First-principles data

We ran HSE06 on CsHO [Cmc21] ((001) plane strained biaxially by -3%) and found that its calculated direct band gap is 5.453 eV, its elastic strain energy is 2.887 meV/atom and its average in-plane stress (tensile positive) is -0.785 GPa.
When Ti3S5Se [R3] is calculated with r2SCAN+D3(BJ)-ATM+SOC, the volume is 20 Å3/atom.
When Cd3Hg2Se5 [R3m] (+1% biaxial strain in the (10-10) plane, other dimensions held) is calculated with r2SCAN (remark: without LO-TO splitting), the highest phonon wavenumber at q = 0 (without LO–TO splitting) is 187 1/cm.
When iron copper boride (FeCuB2) [Imm2] is calculated with r2SCAN, the formation energy per atom is 0.3 eV per atom.
We ran TM on strontium aluminum oxide (Sr3AlO) [Pm-3m] and found that its DOS within ~0.2 eV of E_F is 0.973 states/eV per atom.
We ran SevenNet-l3i5 (machine-learned potential) on Sr2SiF8 [C2/m] (uniaxially strained by +3% along [001]) and found that its elastic strain energy is 3.892 meV/atom and its uniaxial tensile stress (negative in compression) is 2.720 GPa.
When Ga5P3Sb2 [R3m] (uniaxially strained by +1.6% along [11-20]) is calculated with N12, the volume is 23 Å3/atom.
We ran HSE06 on cesium thallium bromide (Cs4TlBr5) [I4] ((001) plane strained biaxially by +1%) and found that its calculated VBM–CBM gap is 4.9 eV.
We ran PBEsol on scandium cobalt iridium boride (Sc2Co5IrB4) [Cmmm] and found that its volume is 10 Å3/atom.
When BaSrCoPdN [Imma] is calculated with PBEsol (remark: doubtful: the cell and its end members may not have kept one structure), the enthalpy of mixing ΔH_mix from the P4/mmm end members Sr2CoPdN and Ba2CoPdN is 12.98 meV/atom.
When niobium vanadium sulfide (NbV2S6) [R-3] is calculated with rVV10+SOC, the DOS within ~0.2 eV of E_F is 0.603 states/eV per atom, the largest atomic spin magnetic moment is 0.797 μ_B and the magnitude of the largest atomic orbital magnetic moment is 0.014 μ_B.
When Cd8SeTe7 [P-4m2] is calculated with GW (G₀W₀@r2SCAN), the calculated direct band gap is 1.323 eV.
When Al3As2Bi [Imm2] is calculated with r2SCAN (remark: doubtful), the electron effective mass m* is 0.32 m0.
We ran rVV10 on NaAlP2S6 [C2] and found that its G_VRH is 17.16 GPa, its VRH-averaged elastic modulus E is 43.36 GPa, its highest zone-center phonon frequency of the computed cell is 530.5 1/cm and its polycrystalline Poisson's ratio ν (Hill average) is 0.263.
When In3P2N [P3m1] is calculated with PET-OMAD-S (machine-learned potential), the volume is 22 Å3/atom.
We ran HSE06 on potassium zirconium tantalum oxide (K2ZrTaO6) [Fm-3m] and found that its DOS within ~0.2 eV of E_F is 0.442 states/eV per atom, its G_VRH is 98.76 GPa, its VRH-averaged elastic modulus E is 248.8 GPa, its elastic tensor component C11 is 372.9 GPa, its elastic tensor component C12 is 71.95 GPa and its elastic tensor component C44 is 74.04 GPa.